Calculations on In3GaAs3Sb (P4/mmm) with LDA yield a density of states within about 0.2 eV of the Fermi level of 0.527 states/eV per atom. Calculations on triclinic Pt3Ni2 (P-1) (ferromagnetic (100) planes stacked antiferromagnetically) with r²SCAN yield a density of states within about 0.2 eV of the Fermi level of 1.087 states/eV per atom, a largest spin moment on one atom of 0.946 μB and an energy relative to the ferromagnetic start of 85.34 meV per Ni atom. Calculations on cubic Fe3As (Pm-3n) with r2SCAN+SOC yield a density of states within about 0.2 eV of the Fermi level of 0.578 states/eV per atom, a largest spin moment on one atom of 2.711 μB, a largest orbital moment on one atom, in size of 0.053 μB and an energy relative to the Pm-3m structure of 27.98 meV/atom. Calculations on Ag2NiPbO4 (P2/m) (on the lattice of Na2NiPbO4) with r²SCAN yield a density of states within about 0.2 eV of the Fermi level of 0.135 states/eV per atom, a spin polarisation near the Fermi level of 78.54 % and a largest spin moment on one atom of 1.610 μB. Calculations on tetragonal La3ScPt4 (P4/mmm) with mBEEF (remark: doubtful) yield a density of states within about 0.2 eV of the Fermi level of 0.619 states/eV per atom. With LDA, we obtain for trigonal ScGe2GaTe5 (P3m1) a density of states within about 0.2 eV of the Fermi level of 0.374 states/eV per atom. With GFN1-xTB (tight binding), we obtain for Ge3Si2C (P3m1) a density of states within about 0.2 eV of the Fermi level of 0.065 states/eV per atom, an elastic constant C11 of 67.47 GPa, an elastic constant C12 of 113.1 GPa, an elastic constant C13 of 48.24 GPa, an elastic constant C33 of 191.5 GPa and an elastic constant C44 of 24.41 GPa. Calculations on orthorhombic Ca2TaO3 (Immm) with HSE06 yield a density of states within about 0.2 eV of the Fermi level of 0.260 states/eV per atom. With LAK, we obtain for tetragonal Ca2FeIr4Ge3 (P-4m2) a density of states within about 0.2 eV of the Fermi level of 0.425 states/eV per atom, a spin polarisation near the Fermi level of -17.52 % and a largest spin moment on one atom of 3.316 μB. With PBEsol, we obtain for MoRh2Co (Cmcm) a density of states within about 0.2 eV of the Fermi level of 0.924 states/eV per atom, a spin polarisation near the Fermi level of 5.67 % and a largest spin moment on one atom of 0.275 μB. With PBEsol, we obtain for orthorhombic ZrVPd2Si4 (Pmmm) a density of states within about 0.2 eV of the Fermi level of 0.521 states/eV per atom. Calculations on tetragonal Y2Pt5P2 (P4/mmm) with r²SCAN (remark: doubtful) yield a density of states within about 0.2 eV of the Fermi level of 0.290 states/eV per atom. With AM05, we obtain for tetragonal CoNi2Ga (P4/mmm) (-2% equibiaxial strain in (001)) a density of states within about 0.2 eV of the Fermi level of 1.071 states/eV per atom, a mean Fermi velocity of 2.169 10⁵ m/s, a spin polarisation near the Fermi level of -56.56 %, a largest spin moment on one atom of 1.098 μB, an energy relative to the unstrained cell of 7.200 meV/atom and a mean in-plane stress, positive in tension of -5.380 GPa. Calculations on cubic Cr3Ge (Fm-3m) with PBEsol (remark: doubtful) yield a density of states within about 0.2 eV of the Fermi level of 0.878 states/eV per atom, a mean Fermi velocity of 2.305 10⁵ m/s, a spin polarisation near the Fermi level of -33.92 %, a shear modulus (Hill average) of 67.60 GPa, a Young's modulus (Hill average) of 178.1 GPa and an elastic constant C11 of 214.4 GPa. With r2SCAN+rVV10, we obtain for NaCdSi (P4/nmm) (on the lattice of NaAlSi) a density of states within about 0.2 eV of the Fermi level of 0.284 states/eV per atom. Calculations on monoclinic Zn3Pt2Ga4 (C2/m) with PBEsol yield a density of states within about 0.2 eV of the Fermi level of 0.271 states/eV per atom.